First-principles data

formula & case & theory & remark & result \\
\hline
m-HfO2 & Sc–Li defect pair (Sc_{Hf}–Li_{i}), lowest-energy configuration for each charge state & HSE06 & not checked against measurements & trap level E_t − E_v (0/+) 0.33 eV; dε(+1/0)/dP, referenced to the VBM -1 meV/GPa; d[E_C − ε(+1/0)]/dP 1 meV/GPa \\
clean W(110) & N atom (bonded to 2 C and Ti, and to W of the surface; one of 3 alike) of intact adsorbed Ti(NMe2)4, surface coverage 0.88 nm⁻² & RPBE ΔSCF on r2SCAN+rVV10 geometries & its lab check passed, but had no case like this; at best metastable, as a reacted form is lower & N 1s core-level binding energy relative to E_F (calibrated against one experimental peak) 398.66 eV \\
OCH3-terminated α-cristobalite SiO2(101) (4.9 OCH3/nm²) & surface O atom (bonded to H and Si; donating an H bond to O; 1.2 Å below the adsorbate-free surface's top heavy atom) beside reacted H2O (split into CH4O (with CH3 from the slab, with no bond to the surface) and H (on O)), surface coverage 0.61 nm⁻² & r2SCAN on r2SCAN+rVV10 geometries & other products may be lower & ground-state Bader charge of O -1.49 e; atoms-in-molecules (AIM) charge on O with the core vacancy present and its charge counted -0.88 e \\
CuI(g) + HN(CH3)2(g) → Cu(N(CH3)2)(g) + HI(g) & - & ωB97X-D3(BJ) & - & r(Cu–I) of the reacting bond in the first reactant 2.37 Å; Mayer bond order of the reacting Cu-I bond in the first reactant 1.04; Hirshfeld atomic charge on copper in reactant 1 0.36 e; separation between the H and N atoms of the second reactant's reacting bond 1.01 Å; second-reactant Mayer bond order for the H–N bond that undergoes reaction 0.98 \\
pristine Si0.5Ge0.5(100) with buckled dimers in a p(2×2) arrangement & surface Ge atom (bonded to 3 Si, and to Zn of the adsorbate; 0.1 Å below the adsorbate-free surface's top heavy atom) beside intact adsorbed ZnEt2, surface coverage 0.82 nm⁻² & r2SCAN on r2SCAN+rVV10 geometries & one random arrangement of the alloy; at best metastable, as a reacted form is lower & ground-state Bader charge of Ge -0.11 e; atoms-in-molecules (AIM) charge on Ge with the core vacancy present and its charge counted -0.54 e \\
β-Ga2O3 & Mg–Si defect pair (Mg_{Ga}–Si_{Ga}), charge 0, on the Ga site with 6 O at 1.94 to 2.07 Å and the Ga site with 4 O at 1.84 to 1.87 Å, atom: Si with 4 O at 1.63 to 1.67 Å, part of the defect & r2SCAN ΔSCF & such values missed their lab check; the frozen core may make Si's shifts 10 to 20% too large & Si 2p binding energy minus that of silicon substituting for gallium in charge state +1 -0.39 eV; Si 2p initial-state CLS vs. Si_Ga (q = +1) -0.42 eV; core-hole screening contribution to the Si 2p binding-energy shift with respect to substitutional Si_Ga with charge +1 0.03 eV \\
amorphous 1:2:1 indium-gallium-zinc oxide & O atom (bonded to 2 In and 2 Zn; 3.66 Å from the defect) at an O vacancy (charge +2; the missing O was bonded to 2 Ga and 1 Zn; nearest metals Zn at 2.1 Å, Ga at 2.3 Å, Ga at 2.9 Å, Ga at 3.0 Å and Zn at 3.7 Å) & HSE06 on r2SCAN geometries & such values missed their lab check; a learned potential made the glass & C_Q(¹⁷O) -4.22 MHz \\
a Si dangling bond (backed by two N and one O) with As in place of the Si near the interface of Si4O5N2 on Si(001) & 1.9 Å into the amorphous Si4O5N2 from interface 1 & HSE06 & one site in one model & M_tot (spin) for charge state 0 0.00 μB; As–O bond length, the shortest bond of the As atom, in charge state 0 1.766 Å; Q(As) from IAO analysis, charge state 0 1.14 e \\
gaseous Ti(NH2)(NMe2) & name: amido(dimethylamido)titanium & binary-encounter-Bethe (BEB) theory on G0W0 levels//ωB97X-D3(BJ) & not checked against measurements; a structure keeps a stray imaginary mode & peak electron-impact total ionization cross section (TICS) 16.8 Å²; electron energy at the peak of the ionisation cross section 72 eV \\
clean Cu(111) surface after addition of 4.6 N/nm² & recoil ejection of CuN from the surface, CuN incl. shared ligands, outward surface-normal recoil of 8.228 eV (one trajectory), 8 Cu-Cu, 1 Cu-N, 3 N-Cu surface bonds, Cu 0.27 Å below the top atom, 0.66 nm² cell, 0 K, fragment: kicked atoms plus attached ligands, detached ones removed & r2SCAN molecular dynamics & - & perpendicular kinetic energy of the ejecting fragment, t = 148.95 fs 1.00 eV; perpendicular kinetic energy of the ejecting fragment, t = 174.22 fs 0.69 eV; perpendicular kinetic energy of the ejecting fragment, t = 177.02 fs 0.68 eV \\
third intermediate in the aqueous cleavage of the Hf-N bond of Hf(OH)3-NHHf(OH)3 (a cluster model of the oxidised surface of a nitride of Hf) by H2O2 (keeping its O-O bond) & 3 further explicit waters, etchant at 1 mol/L, a path on which the metal first binds the new group; at this point: with the bond whole and a new group other than water on the metal & B3LYP-D4/C-PCM & - & distance between the central Hf and the leaving N 2.280 Å \\
SiH3CH3* → SiH2CH3* + H* over Ni-terminated δ-Ni2Si(100) (axes b < a < c) in the presence of 13.4 Si per nm² & slab cell with a surface area of 1.05 nm² & optB88-vdW//rev-vdW-DF2 & the same calculation in rev-vdW-DF2 missed its lab check on clean surfaces' barriers; the surface itself rearranges & activation energy from the adsorbed reactant 0.74 eV; E_a of the reverse step, with the products adsorbed apart as the reference 1.90 eV; apparent activation energy relative to the gas-phase reactant 0.28 eV \\